Computed values

Compound & Space group & System & Theory & Remark & Result \\
\hline
a-In-Ga-O (cation ratio In:Ga = 1:1) & - & O atom (bonded to 1 In and 2 Ga at 1.86 to 2.33 Å), quenched sample no. 6, free of defects & LAK on r2SCAN geometries & such values missed their lab check; a learned potential made the glass & quadrupole coupling C_Q of ¹⁷O 4.86 MHz \\
amorphous In-Ga-Zn oxide (In:Ga:Zn = 4:2:3) & - & O atom (bonded to 3 In; to 3 In and 1 Zn without the defect; 3.51 Å from the defect) at interstitial H (charge +1; as a hydroxyl; nearest metals In at 2.6 Å, In at 2.7 Å, In at 2.8 Å, In at 2.9 Å and Ga at 3.1 Å) & LAK on r2SCAN geometries & such values missed their lab check; a learned potential made the glass; the sign means little, as η is near 1 & quadrupole coupling C_Q of ¹⁷O -2.78 MHz \\
clean Si(001)-2×1 & - & reaction SiH3Cl(g) → SiH2Cl* + H* (dissociative adsorption) at neighbouring atoms of two dimers in one row (bare Ge and bare Ge), 2.36 nm² cell & transition-state theory on HSE06-D3(BJ)//r2SCAN+rVV10 & r2SCAN+rVV10 missed its lab check on barriers; a state with two lone dangling bonds may have a lower, spin-polarized form & log10 of the rate constant of crossing the barrier in s⁻¹ (from the adsorbed state, 400 °C) 6.5; log10 of the rate constant of crossing the barrier in s⁻¹ (from the adsorbed state, 600 °C) 7.6 \\
wurtzite GaN with Lu on 33.3% of the cation sites & - & (0001) film at -1% biaxial strain, one quasi-random Ga32Lu16N48 cell, lowest unconstrained path found for polarization reversal in 48 formula units & DFT (r2SCAN) & not checked against measurements & switching barrier 74.3 meV per formula unit \\
Ga-site vacancy close to the interface of SiO2 on the polar Al0.25Ga0.75N faces & - & d = 5.8 Å from interface 1 on the Al0.25Ga0.75N side, metal-polar Al0.25Ga0.75N (0001) contacting SiO2, 4×N coordination & hybrid DFT (HSE06) & one site in one model; the defect moves or rebonds away from this site; not converged with the cell's size; a broken-symmetry spin state; this method missed its lab check & effective correlation energy U (charge +1) -0.79 eV \\
amorphous HfO2 bearing 6.7 OH groups per square nanometer & - & F atom (bonded to C, and to Hf of the surface) of intact adsorbed CH3F, adsorbed at an areal density of 0.84/nm² & HSE06 ΔSCF on r2SCAN+rVV10 geometries & its lab check passed, but had no case like this; one small patch, and a learned potential made the glass & core-level F 1s binding energy (from the vacuum level of the adsorbate-free surface, calibrated to one measured line) 692.25 eV \\
isolated slab with 6 metal-atom layers built from bulk ferroelectric Pca21 ZrO2 in the (100) orientation & - & c-polar, 1×2 surface cell (51 Å²), clean faces, 1 Al_Zr + 1 F_O, both at the second cation layer & one-shot HSE06 on r2SCAN+rVV10 orbitals and geometries & the same calculation in r2SCAN+rVV10 missed its lab check; the doped film is only metastable with the dopants in the middle & segregation energy from the film's middle (negative if favorable) -0.639 eV per Al \\
oxygen vacancy (V_O) close to the interface between amorphous La2O3 and amorphous SiO2 & - & interface 1, depth 4.9 Å into a-La2O3, 4 lanthanum neighbors & HISS & one site in one model; includes a wider rearrangement of the stack; not converged with the cell's size; a lower structure may be missing; the same calculation in HSE06 missed its lab check & transition level above valence band of amorphous La2O3 (+2/+1) 4.21 eV \\
all-amorphous HfO2-on-SiO2 stack & - & Hf atom (bonded to 1 H at 1.97 Å, 5 O at 1.98 to 2.36 Å and 1 Si at 2.79 Å; bonded to the added H; 1.3 Å into the amorphous HfO2 from the interface) at an O vacancy with added H (charge -1; 1.6 Å into the amorphous HfO2 from the interface) in a stack & r2SCAN ΔSCF on HSE06 geometries & atoms' shifts narrowly missed their lab check; one small model of the interface; includes a wider rearrangement of the stack; atoms move off their sites; the frozen core made Hf's shifts 21% too large in test molecules & core-level Hf 4f binding-energy shift (relative to the same atom without the defect) -0.73 eV \\
glassy GaF3 & - & reaction Ga(PMe3)2* + 3 F* → Ga vacancy + GaF3(PMe3)2(g) at a top Ga atom (originally bonded to 5 F), lateral cell area of 1.39 nm² & RPBE//r2SCAN+rVV10 & not checked against measurements; one site of one small amorphous model & desorption energy of the etch product 1.23 eV \\
reaction Ir(MeCp)(chd)* → Ir(chd)* + (MeCp)* on Ir(211) precovered with 5.5 H per nm² & - & 1.82 nm² cell, chd: 1,3-cyclohexadiene & RPBE//rev-vdW-DF2 & an adsorbate's ring lies on the surface, and has nearly left its metal & activation barrier from the adsorbed reactant 0.19 eV \\
slab model of the tetragonal HfO2 (101) surface (P42/nmc, free-standing, 6 cation layers) & - & indexed on a 3.6 × 3.6 × 5.2 Å cell, with 2 H2O taken up on each face, doped with 1 Ti for Hf per 45 Å² cell, dopants in the middle layers & r2SCAN+rVV10 & not checked against measurements & solution energy (taking up rutile TiO2 and giving off monoclinic HfO2) 0.134 eV per Ti \\
amorphous SiO2 with 4.1 OH per nm² & - & band of the bend of OH bonded to Si (mixed with the motion of the slab's own bonds; the 2nd highest in wavenumber of 3 such; one mode per cell) at the reacting site after the step O-H* + O-MoCl4* → (O)2MoCl3* + HCl (earlier: MoCl5 binds at O-H and loses Cl as HCl), 1.5 nm² cell & rev-vdW-DF2 & not checked against measurements; one small patch, and a learned potential made the glass; another conformer than in r2SCAN+rVV10; the product may have lower forms & infrared intensity (per cell, field normal to the surface) 20 km/mol \\
slab model of the tetragonal ZrO2 (101) surface (P42/nmc, free-standing, 6 cation layers) & - & planes indexed in a 3.6 Å × 3.6 Å × 5.2 Å cell, no surface passivation, 2 substitutional Dy (Zr site, top cation layer) and 1 vacant O site per 45 Å² cell & one-shot HSE06 on r2SCAN+rVV10 orbitals and geometries & not checked against measurements & solution energy (taking up bixbyite Dy2O3 and giving off monoclinic ZrO2) -0.702 eV per Dy \\
monoclinic zirconium dioxide & P21/c & Au_Zr, charge +1, atom: O with 1 Au at 1.98 Å and 2 Zr at 2.12 to 2.15 Å, 2.0 Å from the defect & DFT (r2SCAN) & - & Bader charge of O (ground state) -1.03 e; change in the Bader charge of O (from the perfect crystal) 0.27 e \\
aqueous oxidation of the Si-Si bond of SiF-Si at a corner of a ten-atom cage cut from silicon and capped with H, as on a (111) face (a cluster model of silicon) by peracetic acid with HF & - & stepwise oxidation by 1 molar preassociated etchant with 3 added explicit waters & ωB97M-V/SMD//B3LYP-D4 & this method missed its lab check & electronic energy of the reactant complex relative to the separated reactants -32.6 kJ/mol; electronic energy of the first transition state relative to the separated reactants (Si-O forms and 3 H transfers) 12.0 kJ/mol; electronic energy of the intermediate relative to the separated reactants (adduct) 5.1 kJ/mol; electronic energy of the second transition state relative to the separated reactants (Si-O forms, Si-Si breaks, O-O breaks and 2 H transfers) 28.8 kJ/mol; electronic energy of the product complex relative to the separated reactants -540.3 kJ/mol \\